First-principles data

1. CdZn₂S₂Se (R3m, no. 160): Stillinger-Weber (force field) arithmetic mean of the Voigt and Reuss shear moduli 33.39 GPa, polycrystalline Young's modulus (Hill) 87.64 GPa, single-crystal elastic constant C11 125.3 GPa, single-crystal elastic constant C12 56.01 GPa, single-crystal elastic constant C13 51.85 GPa, single-crystal elastic constant C33 131.2 GPa